Computed values

* LaMoN₃ in No. 26, uniaxially strained by -1.6% along [010]: r2SCAN lattice constant a 3.936 Å, cell length b 5.663 Å, length of lattice vector c 5.928 Å, density ρ 6.960 g/cm³, average nearest-neighbor distance 1.985 Å, minimum distance from Mo to its nearest neighbors 1.802 Å
* NaHS in No. 87, +2.4% (001) biaxial strain, out-of-plane dimension fixed: SevenNet-0 (machine-learned potential) strain energy per atom 2.386 meV/atom, mean in-plane stress (negative in compression) 0.814 GPa
* CuAl in No. 67: WC theoretical band gap 0.00 eV [experiment: CuAl (body-centered orthorhombic): band gap 0 eV (metallic, no gap)]
* KNaLiP in No. 160: TASK electron band mass 0.35 m₀
* Zr₂PtPdAl₂ in No. 187: LDA density of states within about 0.2 eV of the Fermi energy 0.542 states/eV per atom
* Zn4As2IBr in I-4, +1.6% biaxial strain in the (100) plane, other dimensions held: r2SCAN strain energy per atom 3.686 meV/atom, mean in-plane stress (negative in compression) 1.357 GPa
* Ti3In in I4/mmm: r2SCAN phonon-induced electrical resistivity parallel to the basal plane at 300 K 28.91 uOhm cm, 300 K lattice-scattering resistivity along c 91.65 uOhm cm, total EPC strength λ 0.348, electron MFP at 300 K 4.471 nm
* TaIrCu in No. 63: HSE06 volume per atom 15.2 Å^3/atom